With GFN1-xTB (tight binding), we obtain for W3MoS8 (space group P-6m2) (+1.5% biaxial strain in the (0001) plane) an atomic volume of 17.6 Å³ per atom.